Computed values

| compound | system | functional | remark | result |
|---|---|---|---|---|
| O-vacancy defect in low-density a-InGaZnO4 (4.75 g cm⁻³) | Fermi level at the conduction band minimum, against ½O2 | DFT-HSE06 | a learned potential made the glass; not checked against measurements | spread (σ) between samples of the formation energy at the lowest-energy site, charge state +2 0.13 eV; spread (σ) between samples of the formation energy at the lowest-energy site, charge state 0 0.11 eV |
| gas-phase dissociation Mo(NtBu)(OH)2⁺ → Mo(NtBu)(OH)⁺ + OH | - | ωB97M-V//ωB97X-D3(BJ) | not checked against measurements | E_diss at 0 K 4.45 eV |
| bare W(110) surface | reaction [CH3O3S]* + HfCp(NMe2)3 → NMe2* + [CH3O3S]Hf(C5H5)(NMe2)2* (HfCp(NMe2)3 = (cyclopentadienyl)tris(dimethylamido)hafnium) at a full inhibitor layer of methanesulfonic acid (bound by MeSO3H → CH3SO3* + ½ H2; 6.1 per nm²), 1.48 nm² cell, gas at 10 Pa | transition-state theory on rev-vdW-DF2//r2SCAN+rVV10 | not checked against measurements; from a constrained structure, not a true saddle; the final products' energy is unknown; with estimated vibrations | log10 of the net turnover frequency in s⁻¹ at 150 °C, neglecting competing reactions -110.8; log10 of the net turnover frequency in s⁻¹ at 250 °C, neglecting competing reactions -91.0; log10 of the net turnover frequency in s⁻¹ at 350 °C, neglecting competing reactions -77.5 |
| the gas-phase reaction Co(CO)2(NO)(N2) → Co(CO)(NO)(N2) + CO | - | a collision-limit estimate on r2SCAN-D4//PBE0-D3(BJ) | not checked against measurements; the functionals disagree widely; the program warned about an electronic state | log10 of an upper bound on the high-pressure rate constant in s⁻¹ at 200 °C -0.9; log10 of an upper bound on the high-pressure rate constant in s⁻¹ at 300 °C 2.5; log10 of an upper bound on the high-pressure rate constant in s⁻¹ at 400 °C 4.8 |
| non-crystalline In–Ga–Zn oxide with [In]:[Ga]:[Zn] = 1:2:1 | 18 In atoms, defect-free, quenched sample 4 | DFT-r2SCAN | not checked against measurements; a learned potential made the glass | atom-to-atom spread (1σ) of the initial-state In 1s shift 0.27 eV; minimum initial-state ΔBE(In 1s) referenced to the average BE -0.52 eV; maximum initial-state In 1s binding-energy shift relative to the mean over these atoms 0.68 eV |
| interstitial C at the asymmetric 35.4° grain boundary (1 -4 1)/(-11 -4 5) (Σ27) in bcc Mo | site ranked 2 of 67 from the most stable by a learned potential, 0.79 solute atoms per nm² | DFT-r2SCAN | not checked against measurements; the solute changed the boundary's structure | E_seg relative to the most stable site in bulk Mo (negative if bound) -2.56 eV |
| bare Cu(111) | F atom (bonded to 3 Cu of the surface) of adsorbed atomic F, coverage 1.14 per nm² | RPBE ΔSCF on r2SCAN+rVV10 geometries | not checked against measurements | BE(F 1s) + Φ(adsorbate-free surface) − BE(F 1s, F bonded to H in HF gas) -6.62 eV |
| single Cs atom on unsupported single-vacancy (SV) graphene, one C removed and the 3 vacancy-edge atoms exchanged for N | where it lands, in a periodic sheet of 71 atoms | r2SCAN+rVV10 | - | work function Φ from the vacuum level on the atom's side 3.20 eV |